Crystal  Space group  Theory  Result
CdLuSn  I4/mmm  r²SCAN  D(EF) with spin-orbit interaction 0.26 per eV per atom
AuInSr4  Pnma  r²SCAN  D(EF) with spin-orbit interaction 0.71 per eV per atom
Ag4Pr3Sn4  Immm  r²SCAN  D(EF) with spin-orbit interaction 0.20 per eV per atom
MnPd7Te2  I4/mmm  r²SCAN  D(EF) with spin-orbit interaction 0.53 per eV per atom
Li2EuPb  Fm-3m  r²SCAN  D(EF) with spin-orbit interaction 0.18 per eV per atom
PuS8Ta4  C2/m  r²SCAN  D(EF) with spin-orbit interaction 0.24 per eV per atom
Hf2ZrIr2In3  Amm2  r²SCAN  D(EF) with spin-orbit interaction 0.32 per eV per atom
Cl6CsTe  R-3m  r2SCAN+rVV10  D(EF) with spin-orbit interaction 0.41 per eV per atom
V3Rh3Ir2  Immm  r²SCAN  D(EF) with spin-orbit interaction 0.81 per eV per atom; atomization energy per atom with SOC 5.73 eV/atom
CrIr2Si  I4/mmm  r²SCAN  D(EF) with spin-orbit interaction 0.27 per eV per atom; atomization energy per atom with SOC 5.70 eV/atom
InCrTe2  R-3m  r2SCAN+rVV10  D(EF) with spin-orbit interaction 0.63 per eV per atom
MoPtTiZr  F-43m  r²SCAN  D(EF) with spin-orbit interaction 0.39 per eV per atom